r2SCAN meta-GGA gives FrUTaO6 (Pnma) a shear modulus of 51 GPa and a Young's modulus of 128 GPa.

r2SCAN meta-GGA gives SiO2 (I-42d) a shear modulus of 32 GPa and a Young's modulus of 67.9 GPa. Experimentally, SiO2 (amorphous, silica glass) has a shear modulus of 31.2 GPa. Experimentally, SiO2 (amorphous, vitreous silica) has a Young's modulus of 72 GPa.

r2SCAN meta-GGA gives rhombohedral Ca3N2 (R-3c) a shear modulus of 41 GPa and a Young's modulus of 105 GPa.

r2SCAN meta-GGA predicts that La2InGe2 (P4/mbm) has a shear modulus of 35 GPa and a Young's modulus of 88 GPa.

r²SCAN+rVV10 predicts that LiAg3Br4 (P-43m) has a shear modulus of 1.5 GPa and a Young's modulus of 4.4 GPa.

r2SCAN meta-GGA predicts that BeCrO4 (I-4) has a shear modulus of 16.3 GPa and a Young's modulus of 33.6 GPa.

r2SCAN meta-GGA gives Li4SrP2 (R-3m) a shear modulus of 38 GPa and a Young's modulus of 89 GPa.

r2SCAN meta-GGA predicts that hexagonal YbAg5 (P63mc) has a shear modulus of 21 GPa and a Young's modulus of 58 GPa.

DFT (PBEsol) gives orthorhombic Cu2BeF6 (Pnma) a shear modulus of 17 GPa and a Young's modulus of 42 GPa.

r2SCAN meta-GGA gives tetragonal MgCu4P2 (P42/mnm) a shear modulus of 47 GPa and a Young's modulus of 124 GPa.

r2SCAN meta-GGA predicts that Heusler Co2MnSi has a shear modulus of 129 GPa and a Young's modulus of 328 GPa.

r2SCAN meta-GGA gives rhombohedral Th6Si5Te3 (R-3m) a shear modulus of 42 GPa and a Young's modulus of 107 GPa.

r2SCAN meta-GGA predicts that tetragonal Ba6HgSn3Ta2O18 (I4/m) has a shear modulus of 67 GPa and a Young's modulus of 174 GPa.

r2SCAN meta-GGA predicts that ThFe2B6 (Immm) has a shear modulus of 189.3 GPa and a Young's modulus of 444 GPa.

r2SCAN meta-GGA gives orthorhombic LuFe2B6 (Immm) a shear modulus of 162.4 GPa and a Young's modulus of 389 GPa.

r2SCAN meta-GGA predicts that Cr2Fe3B4 (Immm) has a shear modulus of 175 GPa and a Young's modulus of 412 GPa.

r2SCAN meta-GGA gives orthorhombic Fe3Ni2B4 (Immm) a shear modulus of 122 GPa and a Young's modulus of 306 GPa.

r²SCAN+rVV10 gives monoclinic Na2(NO3)Cl (P2/c) a shear modulus of 14.6 GPa and a Young's modulus of 37.5 GPa.

r2SCAN meta-GGA predicts that Rh2Se3 (R-3c) has a shear modulus of 61 GPa and a Young's modulus of 159 GPa.

r2SCAN meta-GGA gives monoclinic LiTbMo2O8 (C2) a shear modulus of 21.7 GPa and a Young's modulus of 59.2 GPa.

r2SCAN meta-GGA predicts that trigonal La4O5S (P-3m1) has a shear modulus of 47 GPa and a Young's modulus of 123 GPa.

r²SCAN+rVV10 predicts that monoclinic CaGeP2S6 (P21) has a shear modulus of 17.4 GPa and a Young's modulus of 43.6 GPa.

r2SCAN meta-GGA predicts that LuScNi2B8 (Amm2) has a shear modulus of 156 GPa and a Young's modulus of 377 GPa.

r2SCAN meta-GGA gives tetragonal Na7Te2F3 (P4/mmm) a shear modulus of 22 GPa and a Young's modulus of 55 GPa.

r2SCAN meta-GGA gives tetragonal spinel Zn2GeO4 a shear modulus of 78 GPa and a Young's modulus of 205 GPa.

r2SCAN meta-GGA predicts that dolomite-type BaTi(BO3)2 (R-3) has a shear modulus of 47 GPa and a Young's modulus of 124 GPa.

r2SCAN meta-GGA gives monoclinic Na2Sr2Ti4VSi2O16(PO4) (C2) a shear modulus of 49.5 GPa and a Young's modulus of 128 GPa.

r2SCAN meta-GGA predicts that orthorhombic MoGaB (Cmcm) has a shear modulus of 132.8 GPa and a Young's modulus of 333 GPa.

r2SCAN meta-GGA predicts that cubic Na3AgIn2 (Fd-3m) has a shear modulus of 13 GPa and a Young's modulus of 32 GPa.

r²SCAN+U predicts that Ruddlesden–Popper K2NiF4 has a shear modulus of 27 GPa and a Young's modulus of 69 GPa.

r2SCAN meta-GGA predicts that tetragonal SrZrV2O8 (I-4) has a shear modulus of 57 GPa and a Young's modulus of 151 GPa.

r²SCAN+rVV10 gives rhombohedral AuGaS2 (R-3m) a shear modulus of 24.3 GPa and a Young's modulus of 66.7 GPa.